{"formula": "monoclinic zirconia", "case": "N-for-O substitution adjacent to an Y-for-Zr substitution, charge -1, spin 1/2, on the O site with 4 Zr at a mean 2.21 Å, about C1 symmetry, nucleus: O with 2 Zr at 2.01 to 2.10 Å and 1 Y at 2.18 Å, 2.68 Å from the atom with the most spin", "xc": "HSE06", "remark": "this charge is never the stable one", "principal ¹⁷O hyperfine value (smallest in size) [MHz]": -2.74, "principal ¹⁷O hyperfine value (middle in size) [MHz]": -2.89, "principal ¹⁷O hyperfine value (largest in size) [MHz]": -17.2, "core-polarization part of the isotropic ¹⁷O hyperfine coupling [MHz]": 3.71}
{"formula": "monoclinic hafnium oxide", "case": "Sc-for-Hf substitution adjacent to a Ti-for-Hf substitution, charge 0, spin 1/2, about C1 symmetry, nucleus: O with 2 Hf at 2.15 to 2.23 Å and 1 Sc at 2.19 Å, with the most spin", "xc": "HSE06", "remark": "a lower, rearranged state exists", "principal ¹⁷O hyperfine value (smallest in size) [MHz]": 74.8, "principal ¹⁷O hyperfine value (middle in size) [MHz]": 75.6, "principal ¹⁷O hyperfine value (largest in size) [MHz]": -285, "core-polarization part of the isotropic ¹⁷O hyperfine coupling [MHz]": 102}
{"formula": "wurtzite ZnO", "sg": "P63mc", "case": "Tc on Zn's site, charge +1, spin 2, about Cs symmetry, nucleus: O with 3 Zn at 1.99 to 2.01 Å and 1 Tc at 2.10 Å, 2.1 Å from the atom with the most spin", "xc": "HSE06", "principal ¹⁷O hyperfine value (smallest in size) [MHz]": -0.58, "principal ¹⁷O hyperfine value (middle in size) [MHz]": -1.63, "principal ¹⁷O hyperfine value (largest in size) [MHz]": 3.31, "core-polarization part of the isotropic ¹⁷O hyperfine coupling [MHz]": 0.46}
{"formula": "corundum (alumina)", "case": "Y-for-Al substitution adjacent to an Y-for-Al substitution, charge -1, spin 1/2, about C1 symmetry, nucleus: O with 2 Al at 1.79 to 1.94 Å and 2 Y at 2.08 to 2.18 Å, 2.08 Å from the atom with the most spin", "xc": "HSE06", "principal ¹⁷O hyperfine value (smallest in size) [MHz]": 2.68, "principal ¹⁷O hyperfine value (middle in size) [MHz]": 3.65, "principal ¹⁷O hyperfine value (largest in size) [MHz]": -7.90, "core-polarization part of the isotropic ¹⁷O hyperfine coupling [MHz]": 1.29}
{"formula": "zircon-type hafnium silicate", "case": "Si-on-Hf antisite adjacent to an Y-for-Hf substitution, charge 0, spin 1/2, about Cs symmetry, nucleus: O with 1 Si at 1.61 Å and 2 Hf at 2.12 to 2.27 Å, 2.7 Å from the atom with the most spin, mean of 2 alike", "xc": "HSE06", "remark": "a lower, rearranged state exists", "principal ¹⁷O hyperfine value (smallest in size) [MHz]": 3.65, "principal ¹⁷O hyperfine value (middle in size) [MHz]": 3.86, "principal ¹⁷O hyperfine value (largest in size) [MHz]": -11.7, "core-polarization part of the isotropic ¹⁷O hyperfine coupling [MHz]": 4.04}
{"formula": "A-lanthanum oxide", "case": "Al-for-La substitution adjacent to an Y-for-La substitution, charge -1, spin 1/2, about Cs symmetry, nucleus: O with 1 Y at 2.20 Å and 3 La at 2.34 to 2.43 Å, 2.2 Å from the atom with the most spin, mean of 2 alike", "xc": "HSE06", "principal ¹⁷O hyperfine value (smallest in size) [MHz]": 0.71, "principal ¹⁷O hyperfine value (middle in size) [MHz]": 0.84, "principal ¹⁷O hyperfine value (largest in size) [MHz]": -12.1, "core-polarization part of the isotropic ¹⁷O hyperfine coupling [MHz]": 3.12}
{"formula": "rutile (titanium dioxide)", "case": "Rh-for-Ti substitution, charge +1, spin 1, about Cs symmetry, nucleus: O with 1 Rh at 1.96 Å and 2 Ti at 1.96 to 2.00 Å, 1.96 Å from the atom with the most spin, mean of 4 alike", "xc": "HSE06", "principal ¹⁷O hyperfine value (smallest in size) [MHz]": 2.72, "principal ¹⁷O hyperfine value (middle in size) [MHz]": 4.12, "principal ¹⁷O hyperfine value (largest in size) [MHz]": -20.4, "core-polarization part of the isotropic ¹⁷O hyperfine coupling [MHz]": 5.62}
{"formula": "beta-gallium oxide", "sg": "C2/m, No. 12", "case": "Cl-for-O substitution adjacent to a Li-for-Ga substitution, charge +1, spin 1, on the Ga site with 4 O at a mean 1.84 Å and the O site with 3 Ga at a mean 1.91 Å, about Cs symmetry, nucleus: O with 3 Ga at 1.86 to 2.04 Å, 2.4 Å from the atom with the most spin, mean of 2 alike", "xc": "HSE06", "principal ¹⁷O hyperfine value (smallest in size) [MHz]": -6.80, "principal ¹⁷O hyperfine value (middle in size) [MHz]": -6.93, "principal ¹⁷O hyperfine value (largest in size) [MHz]": -53.1, "core-polarization part of the isotropic ¹⁷O hyperfine coupling [MHz]": 13.1}
{"formula": "alpha-quartz silica", "case": "Hf-for-Si substitution adjacent to a N-for-O substitution, charge +2, spin 1/2, about C1 symmetry, nucleus: O with 2 Si at 1.58 to 1.61 Å, 3.46 Å from the atom with the most spin", "xc": "HSE06", "principal ¹⁷O hyperfine value (smallest in size) [MHz]": 0.66, "principal ¹⁷O hyperfine value (middle in size) [MHz]": 0.73, "principal ¹⁷O hyperfine value (largest in size) [MHz]": -6.93, "core-polarization part of the isotropic ¹⁷O hyperfine coupling [MHz]": 1.89}
{"formula": "ordered Hf0.5Zr0.5O2", "sg": "Pc, No. 7", "case": "Mg-for-Hf substitution adjacent to a W-for-Hf substitution, polar orthorhombic phase, Hf and Zr in alternate (001) planes, charge -2, spin 1, about C1 symmetry, nucleus: O with 1 W at 2.09 Å, 2 Zr at 2.16 to 2.25 Å and 1 Hf at 2.24 Å, 2.09 Å from the atom with the most spin", "xc": "HSE06", "principal ¹⁷O hyperfine value (smallest in size) [MHz]": 0.69, "principal ¹⁷O hyperfine value (middle in size) [MHz]": -1.74, "principal ¹⁷O hyperfine value (largest in size) [MHz]": 5.30, "core-polarization part of the isotropic ¹⁷O hyperfine coupling [MHz]": 1.30}